Simulation summary

With TPSS, we obtain for MgBeSnPbP2As2 (No. 1) an energy of mixing from MgBeSn2P2As2 and MgBePb2P2As2 in the P1 structure of -5.587 meV/atom.